Calculated properties

Calculations on an N atom (in C2H6N; bonded to 2 C, and to Ti of the surface; one of 2 alike) of reacted Sn(NMe2)4 (split into C2H6NSn (on Si and Ti), 2 × C2H6N (on Ti) and C2H6N (on Si)) on bare, unpassivated (001) surface of the C54 polymorph of TiSi₂ (surface concentration Γ = 0.64 nm⁻²) with r²SCAN on r²SCAN+rVV10 geometries (remark: the thin slab distorts; the surface is metastable, as it has a lower form; other products may be lower) yield a Bader charge of N (ground state) of -1.26 e, a Bader charge of N (with the core hole, counting its charge) of -1.20 e and an adsorbate's gain of Bader electrons with the core hole (which overstates the charge transfer) of 0.61.
Calculations on the gas-phase ligand exchange InCp + AlH3 → InH + AlH2Cp with r²SCAN-D4//ωB97X-D3(BJ) (remark: not checked against measurements) yield a reaction enthalpy at 298 K of 81.2 kJ/mol.
Calculations on the surface reaction SiIN(C(CH₃)(NCH(CH₃)₂))(CH(CH₃)₂)(ads) → iPr-amd(ads) + SiI(ads) on the Co/Si termination of CoSi(100) (iPr-amd: N,N'-diisopropylacetamidinate) with harmonic transition-state theory on optB88-vdW//rev-vdW-DF2 (remark: the same calculation in rev-vdW-DF2 missed its lab check on barriers; no saddle, as the path falls straight to the products) yield a log10 of the forward rate constant in s⁻¹ (200 °C) of 12.0, a log10 of the forward rate constant in s⁻¹ (300 °C) of 12.1, a log10 of the forward rate constant in s⁻¹ (400 °C) of 12.2 and a log10 of the backward rate constant in s⁻¹ (300 °C, per site at unit coverages) of 6.9.
Calculations on cleavage on the (110) plane of Al3Sc in Pm-3m (L12 structure, cut between atomic planes 1.44 Å apart, with Al and Sc outermost on one side and Al on the other) with r2SCAN yield a rigid separation energy (at a rigid opening of 0.15 Å) of 0.075 J/m², a rigid separation energy (at a rigid opening of 0.3 Å) of 0.266 J/m², a rigid separation energy (at a rigid opening of 0.45 Å) of 0.526 J/m², a rigid separation energy (at a rigid opening of 0.6 Å) of 0.833 J/m², a rigid separation energy (at a rigid opening of 0.8 Å) of 1.228 J/m² and a rigid separation energy (at a rigid opening of 1.05 Å) of 1.672 J/m².
With PBE0-D3(BJ) on r²SCAN+rVV10 geometries, we obtain for the reaction Si-C + H2O → Si-OH + H-C of one molecule with one Si-C bond in hydrogenated amorphous silicon carbonitride (SiCN:H) with 21% H (modelled as Si46N32C26H28) (mean over 3 typical bonds) (remark: the same calculation in r2SCAN+rVV10 missed its lab check on reaction energies; the glass is a bond-switching model; this glass's gap and easiest reactions may be those of defects; many such bonds gave no path) a reaction energy (from the free gas and the empty glass, negative if favourable) of -0.88 eV.
With CCSD(T)//ωB97X-D3(BJ), we obtain for the electron-induced loss of a singly charged fluorine cation from gas-phase TaF₂Cl₃ leaving neutral TaFCl₃ and 2 free electrons (remark: not checked against measurements) a thermochemical threshold energy at 0 K of 22.92 eV.
Calculations on the reaction (EtCp)* → cyclo[C(CHCH3)CHCHCHCH]* + H* on Si-terminated IrSi(011) (axes b < a < c) with harmonic transition-state theory on r²SCAN+rVV10//rev-vdW-DF2 (remark: the same calculation in rev-vdW-DF2 missed its lab check on barriers) yield a log10 of the forward rate constant in s⁻¹ (200 °C) of 10.6, a log10 of the forward rate constant in s⁻¹ (300 °C) of 10.9, a log10 of the forward rate constant in s⁻¹ (400 °C) of 11.2 and a log10 of the backward rate constant in s⁻¹ (300 °C, per site at unit coverages) of 8.1.
Calculations on dissociative ionization of gaseous Pt(CO)₂(OH₂) to Pt(CO)(OH₂)⁺ + CO + 2e⁻ by electron impact with ωB97M-V//ωB97X-D3(BJ) (remark: not checked against measurements) yield a thermochemical threshold energy at 0 K of 8.69 eV.
With harmonic transition-state theory on rev-vdW-DF2, we obtain for the reaction cyclo[CCCCHCH]* → CCHCHCC* on Al/Ir-terminated IrAl(110) (remark: this method missed its lab check on barriers) a log10 of the forward rate constant in s⁻¹ (200 °C) of 5.0, a log10 of the forward rate constant in s⁻¹ (300 °C) of 6.5, a log10 of the forward rate constant in s⁻¹ (400 °C) of 7.5 and a log10 of the backward rate constant in s⁻¹ (300 °C) of -1.5.
Calculations on one Ir atom on free-standing monolayer h-BN with a four-atom hole (one B and its three neighbours) with r²SCAN+rVV10 (remark: this method missed its lab check) yield a binding energy (at its deepest site, against the free atom, positive if bound) of 5.92 eV, an energy relative to the free atom (at the transition state for passing through) of -5.90 eV, an energy relative to bulk Ir (at its deepest site) of 1.67 eV, an energy relative to bulk Ir (at the transition state for passing through) of 1.68 eV, an energy relative to an adatom on the pristine sheet (at its deepest site) of -4.85 eV and an energy relative to an adatom on the pristine sheet (at the transition state for passing through) of -4.84 eV.
With RPBE//PBE0-D3(BJ), we obtain for the gas-phase reaction SiBr3N(CH3)2 → CH3NCH2 + SiHBr3 (remark: not checked against measurements) a reaction enthalpy at 298 K of 111.2 kJ/mol.
With r²SCAN+rVV10, we obtain for (Be, O)-codoped rock-salt GaN with 4.17% of the cations replaced by Be and 4.17% of the anions by O (σ = 0, single SQS configuration, Ga₄₆Be₂N₄₆O₂) a mean Bader charge of Ga of 1.77 e, a mean Bader charge of Be of 1.73 e, a mean Bader charge of N of -1.78 e and a mean Bader charge of O of -1.39 e.